Simulation summary

palladium phosphide (PdP2) (space group Pa-3) | r²SCAN | modulus of rigidity (Hill average) 99.58 GPa | Hill Young's modulus E_H 245.4 GPa | C11 342.6 GPa | C12 57.98 GPa | C44 78.14 GPa
Ti3V2Cr3 intermetallic (space group Immm) | MACE-MPA-0 (machine-learned potential) | modulus of rigidity (Hill average) 39.81 GPa | Hill Young's modulus E_H 108.8 GPa | Poisson's ratio (Hill) 0.367 | longitudinal wave speed c_L in a polycrystal 5.610 km/s | polycrystalline transverse sound velocity 2.573 km/s | θ_D from elastic constants 359.4 K